DFT results

r²SCAN run on Co₂Ge (space group Pnma, no. 62) finished: density of electronic states at εF = 0.58 per eV per atom
r²SCAN run on BaInGa₂Sn (space group Imm2, no. 44) finished: density of electronic states at εF = 0.23 per eV per atom
r²SCAN run on Sr2TiPt4Sn3 (space group P-4m2) finished: density of electronic states at εF = 0.46 per eV per atom
r²SCAN run on Sc2Fe3Co (space group R-3m) finished: density of electronic states at εF = 0.32 per eV per atom
r²SCAN run on TiRh₂Cu (space group P4/mmm, no. 123) finished: density of electronic states at εF = 0.96 per eV per atom
r²SCAN run on Sr₁₂Ga₆Sn (space group Im3̄, no. 204) finished: density of electronic states at εF = 0.76 per eV per atom
r²SCAN run on CaAu₆In (space group Amm2, no. 38) finished: density of electronic states at εF = 0.33 per eV per atom
r²SCAN run on BaCu₅In₂ (space group Immm, no. 71) finished: density of electronic states at εF = 0.43 per eV per atom